DFT results

Crystal, Space group, Functional, Density of electronic states g(E) within roughly 0.2 eV on either side of the Fermi level [states/eV per atom]
BaSbBr, No. 69, PBE, 0.650